When CdZn2Se2Te in P3m1 is calculated with HSE06, the electron band mass is 0.11 m_0.